First-principles data

Within DFT-PBEsol, rhombohedral Cd₄Zn₃S₆Se (R3m) (pressurized to 2 GPa) (remark: without LO-TO splitting) is found to have a top zone-centre optical mode of 344 cm^-1. tetragonal Ti₄Mo₄C₃N (I4mm) was studied in DFT (r2SCAN) (remark: without LO-TO splitting), where its top zone-centre optical mode equals 687 cm^-1. Within TASK, Pb3Ga2O6 (I4/mmm) is found to have a theoretical lowest direct bandgap of 2.756 eV. trigonal Na₃In₂GaO₆ (P3̄1m) (+1% axial strain in the [0001] direction) was studied in DFT (r2SCAN) (remark: without LO-TO splitting), where its top zone-centre optical mode equals 527 cm^-1. Within r²SCAN+SOC, orthorhombic Li₂PbGeSe₂S₂ (Fmm2) is found to have a theoretical lowest direct bandgap of 1.518 eV. Within DFT-PBEsol, CdBi4Sb4Se (R3m) (on the lattice of CdIn4Sb4Se) is found to have a theoretical band gap E_g of 0.00 eV. tetragonal Au₂CdSiTe₄ (I4̄2m) was studied in DFT (r2SCAN), where its mass density equals 7.024 g cm⁻³, its average nearest-neighbor distance ⟨d_NN⟩ equals 2.642 Å, its lattice parameter a equals 6.327 Å, its lattice parameter c equals 12.34 Å and its ⟨d⟩ from the Au site to its 4 NNs equals 2.724 Å. Within optB88-vdW, orthorhombic BaAg₂SnS₄ (I222) is found to have a ΔH_f of -0.93 eV per atom.